[optB88-vdW] CoNi3Rh2Zn6 (space group Immm) (remark: doubtful: it includes the strain energy of another functional's geometry): excess enthalpy over a mechanical mixture of Fm-3m RhNiZn2 and Fm-3m CoNiZn2 = 3.471 meV per atom
[DFT (PBEsol)] K3RbAg2Sb2 (space group Pm) (remark: doubtful): one-third of the trace of the high-frequency dielectric tensor = 7.422, direction-averaged n(0) = 2.724